Calculated properties

r²SCAN on HSE06 geometries predicts that a defect pair of a substitutional Mg impurity at the Si site and a substitutional Mg impurity at the Si site (Mg_{Si}–Mg_{Si}) in 4H-carborundum (P63mc) (4H polytype, charge -1, spin 3/2, on the hexagonal site of Si and the quasi-cubic site of Si, about C1 symmetry, nucleus: Si with 4 C at 1.81 to 1.89 Å, 3.89 Å from the atom with the most spin) has a Voronoi atomic spin population ρ of 0.002 electrons.
HSE06 gives a defect pair of an interstitial H atom and a substitutional Y impurity at the Hf site (H_{i}–Y_{Hf}) in ferroelectric orthorhombic hafnium(IV) oxide (charge -1, spin 1/2, about C1 symmetry, nucleus: Hf with 7 O at 2.03 to 2.26 Å, 4.35 Å from the atom with the most spin) (remark: this charge is never the stable one; the electron may be partly the host's own) a Voronoi atomic spin population ρ of 0.005 electrons, a local p-channel spin population (PAW-sphere projection) of 0.001 electrons and an integrated d spin density inside the atomic PAW sphere of 0.005 electrons.
r²SCAN on HSE06 geometries gives N on O's site next to Y on Zr's site in monoclinic ZrO2 (P21/c) (charge -1, spin 1/2, on the O site with 4 Zr at a mean 2.21 Å, about C1 symmetry, nucleus: Zr with 6 O at 2.07 to 2.25 Å and 1 N at 2.25 Å, 2.25 Å from the atom with the most spin) (remark: this charge is never the stable one) a Voronoi atomic spin population ρ of -0.009 electrons.
HSE06 gives a substitutional Zn impurity at the Si site (Zn_{Si}) in zinc blende Si0.5Ge0.5 (F-43m) (an ordered alloy, charge 0, spin 1, about C3v symmetry, nucleus: Ge with 4 Si at 2.40 to 2.41 Å, 3.91 Å from the atom with the most spin, mean of 6 alike) (remark: probably depends on the cell's size) a Voronoi atomic spin population ρ of 0.029 electrons, a local s-channel spin population (PAW-sphere projection) of 0.001 electrons, a local p-channel spin population (PAW-sphere projection) of 0.019 electrons and an integrated d spin density inside the atomic PAW sphere of 0.001 electrons.
DD-PBE0 on HSE06 geometries gives a substitutional Sc impurity at the La site (Sc_{La}) in A-lanthanum sesquioxide (charge -1, spin 1/2, about Cs symmetry, nucleus: La with 7 O at 2.34 to 2.84 Å, with the most spin) (remark: the cell is far too small for this state) a Voronoi atomic spin population ρ of 0.092 electrons.
PBEsol on HSE06 geometries gives a defect pair of a substitutional Mn impurity at the Ga site and a substitutional Mg impurity at the Ga site (Mn_{Ga}–Mg_{Ga}) in hexagonal gallium mononitride (charge 0, spin 3/2, about Cs symmetry, nucleus: Mn with 4 N at 1.81 to 1.94 Å, part of the defect and with the most spin) a Voronoi atomic spin population ρ of 2.682 electrons.
HSE06 predicts that a substitutional Ag impurity at the Si site (Ag_{Si}) in beta-trisilicon tetranitride (P63/m) (charge -2, spin 1/2, about Cs symmetry, nucleus: Si with 4 N at 1.65 to 1.76 Å, 3.14 Å from the atom with the most spin, mean of 2 alike) has a Voronoi atomic spin population ρ of 0.005 electrons, a local p-channel spin population (PAW-sphere projection) of 0.001 electrons and an integrated d spin density inside the atomic PAW sphere of 0.003 electrons.
r²SCAN on HSE06 geometries gives Au on Si's site next to Bi on Si's site in diamond cubic Si (Fd-3m) (charge -1, spin 1/2, about C1 symmetry, nucleus: Si with 4 Si at 2.32 to 2.36 Å, 6.08 Å from the atom with the most spin) a Voronoi atomic spin population ρ of 0.021 electrons.
PBEsol on HSE06 geometries predicts that a defect pair of an interstitial H atom and Si on a lattice site (H_{i}–Si_{Ge}) in diamond-cubic germanium (Fd-3m) (at the measured lattice, charge 0, spin 1/2, about C3v symmetry, nucleus: Ge with 4 Ge at 2.44 to 2.45 Å, 8.41 Å from the atom with the most spin, mean of 3 alike) (remark: this charge is never the stable one; probably depends on the cell's size) has a Voronoi atomic spin population ρ of 0.008 electrons.
DD-PBE0 on HSE06 geometries gives a defect pair of a substitutional Y impurity at the Hf site and a substitutional La impurity at the Hf site (Y_{Hf}–La_{Hf}) in ordered Hf0.5Zr0.5O2 (Pc) (polar orthorhombic phase, Hf and Zr in alternate (001) planes, charge -1, spin 1/2, about C1 symmetry, nucleus: Y with 8 O at 2.15 to 2.94 Å, part of the defect, 2.22 Å from the atom with the most spin) (remark: this charge is never the stable one) a Voronoi atomic spin population ρ of -0.006 electrons.
PBEsol on HSE06 geometries gives a defect pair of a substitutional Si impurity at the Ge site and a substitutional F impurity at the O site (Si_{Ge}–F_{O}) in alpha-quartz germanium(IV) oxide (charge 0, spin 1/2, about C1 symmetry, nucleus: Si with 1 F at 1.60 Å and 3 O at 1.60 to 1.62 Å, part of the defect, 3.58 Å from the atom with the most spin) (remark: this charge is never the stable one) a Voronoi atomic spin population ρ of 0.002 electrons.
PBEsol on HSE06 geometries predicts that Hg on a lattice site (Hg_{C}) in diamond (carbon) (charge -1, spin 1/2, about C3v symmetry, nucleus: Hg with 4 C at 1.92 to 1.96 Å, part of the defect, 1.96 Å from the atom with the most spin) (remark: a mean over unlike nuclei or directions) has a Voronoi atomic spin population ρ of 0.157 electrons.